Task: estimate the PET-OMat-S (machine-learned potential) result for GaCuMn$_2$ (No. 216).
Answer: formation energy per atom 0.0 eV atom⁻¹

Q: What does HSE06 give for Ir$_4$Co$_4$RhTi$_3$ (No. 10) (remark: doubtful: it includes the strain energy of another functional's geometry)?
A: The formation energy per atom is -0.6 eV atom⁻¹.

Task: estimate the PBEsol+D3(BJ) result for Al$_3$Pd$_2$U (No. 191) (remark: not the ground state; doubtful: it includes the strain energy of another functional's geometry).
Answer: formation energy per atom -0.5 eV atom⁻¹

Q: What does r2SCAN+D3(BJ) give for KAs$_4$N$_3$O$_6$ (No. 191)?
A: The formation energy per atom is -1.0 eV atom⁻¹.

Task: estimate the r2SCAN+D3(BJ)-ATM result for C$_8$H$_{10}$Se$_4$ (No. 4).
Answer: formation energy per atom 0.0 eV atom⁻¹

Task: estimate the SevenNet-l3i5 (machine-learned potential) result for PbCd2SnSe4 (Pmmm).
Answer: formation energy per atom -0.5 eV atom⁻¹

Task: estimate the PBEsol result for Cd$_2$MgS$_2$Se (No. 107).
Answer: formation energy per atom -0.8 eV atom⁻¹

Q: What does LAK give for Zn2Sc3AlO8 (R-3m) (remark: doubtful: it includes the strain energy of another functional's geometry)?
A: The formation energy per atom is -3.2 eV atom⁻¹.

Q: What does TM give for AlNi$_6$Co$_5$ (No. 71) (remark: doubtful: it includes the strain energy of another functional's geometry)?
A: The formation energy per atom is -0.1 eV atom⁻¹.

Task: estimate the rev-vdW-DF2 result for ScGeSbTe4 (R3m).
Answer: formation energy per atom -0.5 eV atom⁻¹

Q: What does AM05 give for Ir$_4$Fe$_3$Si (No. 139) (remark: doubtful: it includes the strain energy of another functional's geometry)?
A: The formation energy per atom is -0.2 eV atom⁻¹.

Task: estimate the LDA result for Au$_2$ScCaGe$_2$ (No. 164) (remark: doubtful: it includes the strain energy of another functional's geometry).
Answer: formation energy per atom -0.7 eV atom⁻¹

Q: What does PBEsol give for SnReS4 (C2/m) (remark: doubtful: it includes the strain energy of another functional's geometry)?
A: The formation energy per atom is -0.3 eV atom⁻¹.

Q: What does rev-vdW-DF2 give for TaMo3Se6Te2 (P3m1)?
A: The formation energy per atom is -0.6 eV atom⁻¹.

Q: What does PBEsol give for Pd$_4$Sr$_2$As$_3$Sb (No. 115)?
A: The formation energy per atom is -0.8 eV atom⁻¹.

Task: estimate the LDA result for Pd$_2$Te$_3$ (No. 166).
Answer: formation energy per atom -0.3 eV atom⁻¹

Task: estimate the MACE-MPA-0 (machine-learned potential) result for SrCaRuH6 (F-43m).
Answer: formation energy per atom -0.6 eV atom⁻¹

Q: What does r2SCAN give for LiKRbAs (No. 11)?
A: The formation energy per atom is -0.6 eV atom⁻¹.

Q: What does WC give for CsMg2Cd2As3 (Pmmm)?
A: The formation energy per atom is -0.5 eV atom⁻¹.

Q: What does PET-OMat-S (machine-learned potential) give for Cu6In2SnSb (P-6m2)?
A: The formation energy per atom is 0.1 eV atom⁻¹.

Q: What does WC give for ScPdNiGa (F-43m) (remark: doubtful: it includes the strain energy of another functional's geometry)?
A: The formation energy per atom is -0.7 eV atom⁻¹.

Task: estimate the LDA result for Cu2MnGeSe4 (Pmn21) (remark: doubtful: it includes the strain energy of another functional's geometry).
Answer: formation energy per atom -0.1 eV atom⁻¹

Task: estimate the SevenNet-0 (machine-learned potential) result for CdAl2O4 (R3m).
Answer: formation energy per atom -2.4 eV atom⁻¹
In the lab, CdAl2O4 (phase not stated) shows a formation enthalpy of -1919 kJ/mol (298 K).

Q: What does HSE06 give for BiBaSe$_2$F (No. 129)?
A: The formation energy per atom is -1.9 eV atom⁻¹.

Task: estimate the r2SCAN+rVV10 result for C2H6Cl5TaS (Cmc21).
Answer: formation energy per atom -0.8 eV atom⁻¹

Task: estimate the HSE06 result for Rh$_2$NbMg (No. 225).
Answer: formation energy per atom -0.7 eV atom⁻¹

Q: What does PET-MAD-S 1.6 (machine-learned potential) give for Ti$_2$PBi (No. 194)?
A: The formation energy per atom is -0.9 eV atom⁻¹.

Q: What does PBEsol give for SnAlTi$_4$C$_2$ (No. 187)?
A: The formation energy per atom is -0.8 eV atom⁻¹.

Q: What does rev-vdW-DF2 give for Re$_2$MoWTe$_8$ (No. 44) (remark: doubtful: two programs disagree under rev-vdW-DF2)?
A: The formation energy per atom is 0.0 eV atom⁻¹.

Q: What does HSE06 give for SbTe (Fm-3m)?
A: The formation energy per atom is 0.1 eV atom⁻¹.

Task: estimate the SevenNet-l3i5 (machine-learned potential) result for Cu$_6$LuS$_8$ (No. 225).
Answer: formation energy per atom -0.3 eV atom⁻¹

Q: What does r2SCAN give for IrRh$_3$ (No. 194) (remark: doubtful: it includes the strain energy of another functional's geometry)?
A: The formation energy per atom is 0.1 eV atom⁻¹.